DFT results

formula & space group & case & theory & remark & electron effective mass [m_e] \\
\hline
Ga8Te3Se5 & Cm & - & DFT-LDA & - & 0.10 \\
PbSnSTe & Cm, #8 & - & HISS & - & 0.22 \\
ZrSe₂ & Pca2₁, #29 & - & WC & - & 1.27 \\
La₂PbO₅ & Pbam, #55 & - & DFT-LDA & - & 0.30 \\
SnZrO3 & R-3 & sheet, 1 layer & r2SCAN+rVV10 & doubtful & 1.61 \\
KLiAgVO4 & I-4 & - & r2SCAN meta-GGA & - & 2.42 \\
MgCdZn₄O₆ & Cmmm, #65 & - & DFT-LDA & doubtful: the gap is so narrow that the bands may be inverted & 0.21 \\
SrPdF6 & R-3m & - & r2SCAN meta-GGA & doubtful & 1.55 \\
K₂SrCd₂O₄ & C2/m, #12 & - & DFT (PBEsol) & - & 0.43 \\
In₃AlGaP₅ & C222₁, #20 & - & DFT (PBEsol) & doubtful: it relaxed to a cell whose proportions differ from the given one's by over 8% & 0.09 \\
SrPbTi6O14 & Pm & - & DFT (PBEsol) & - & 1.85 \\
Bi₂Sb₄S₄Te₅ & Cm, #8 & nanosheet, 1-layer-thick film & PBEsol+D3 & - & 0.13 \\
Rb₂CdNiF₆ & Fm3̄m, #225 & - & DFT (PBEsol) & not the ground state & 1.32 \\
V₂O₅ & P2₁/c, #14 & - & rVV10 & - & 0.96 \\
Sn3Sb6Te11Se & Cm & - & r2SCAN+rVV10 & - & 0.17 \\
Cd₃Zn₃S₄Se₂ & C2, #5 & - & EV93 & - & 0.18 \\
Al3B5N5P3 & Cm & sheet, 1 layer & optB88-vdW & - & 0.66 \\
Na₃WO₃F₃ & R3, #146 & - & HLE17 & - & 4.37 \\
Na4BaAs2 & R-3m & - & r2SCAN+SOC & - & 0.13 \\
CoTeMoO₆ & P2₁2₁2, #18 & nanosheet, 1-layer-thick film & r2SCAN+rVV10 & not the ground state; doubtful & 1.76 \\
K₂Ir₂TeSe₃ & Cm, #8 & - & DFT (PBEsol) & doubtful & 0.29 \\
TaNbO₅ & Pmc2₁, #26 & - & BLYP & - & 0.75 \\
BeCdSnSiP₄ & I4̄, #82 & - & r2SCAN meta-GGA & - & 0.31 \\
Rb₂InGaAs₂O & Cm, #8 & - & DFT-LDA & - & 0.13 \\